Simulation summary

| Formula | Space group | Case | Functional | Remark | Result |
|---|---|---|---|---|---|
| single Au adatom on suspended graphene with one C vacancy, biaxially stretched by 6% | - | - | rev-vdW-DF2 on r2SCAN+rVV10 geometries | not checked against measurements; leaving the opening costs more | through-sheet diffusion barrier from where the atom lands 0.70 eV |
| bixbyite indium(III) oxide | Ia-3, cubic | Zn_In defect, charge +1, spin 1, on the In site with 6 O at a mean 2.19 Å, about C2 symmetry, nucleus: In with 6 O at 2.11 to 2.25 Å, 4.36 Å from the atom with the most spin, mean of 2 alike | r2SCAN on HSE06 geometries | a lower, rearranged state exists; the isotropic part lacks core polarization | A_iso(¹¹⁵In) -18.6 MHz; b(¹¹⁵In) (A∥ = a + 2b) 0.47 MHz |
| InGaZnO4 (IGZO) | P2/m, monoclinic | Ga_Zn-O_i pair, row-ordered Ga/Zn, charge state -1, at the O site coordinated by 2 Ga (1.89–1.90 Å) and 2 Zn (1.99–2.34 Å) | DFT (r2SCAN) | such values missed their lab check, which had only other elements | Ga 2p XPS binding energy shift from the pristine host (initial-state approximation, one atom 1.2 Å away from the defect center) -1.15 eV; Zn 2p XPS binding energy shift from the pristine host (initial-state approximation, one atom 2.3 Å away from the defect center) -0.67 eV; Ga 2p XPS binding energy shift from the pristine host (initial-state approximation, one atom 2.5 Å away from the defect center) -0.68 eV; Ga 2p XPS binding energy shift from the pristine host (initial-state approximation, one atom 2.6 Å away from the defect center) -0.42 eV; Zn 2p XPS binding energy shift from the pristine host (initial-state approximation, one atom 3.2 Å away from the defect center) -0.87 eV |
| surface reaction CH2CHCHCO_ads → CHCHCHCO_ads + H_ads on single-crystal Rh(211) | - | - | harmonic transition-state theory on r2SCAN+rVV10//rev-vdW-DF2 | the same calculation in rev-vdW-DF2 missed its lab check on barriers; the slab's lower magnetic state isn't used | log10 of the rate constant of the forward reaction in s⁻¹ at 200 °C 8.6; log10 of the rate constant of the forward reaction in s⁻¹ at 300 °C 9.4; log10 of the rate constant of the forward reaction in s⁻¹ at 400 °C 9.9; 300 °C reverse rate constant per site at unit coverages, log10(k/s⁻¹) 6.8; base-10 logarithm of the reactive sticking coefficient at 300 °C 0.0 |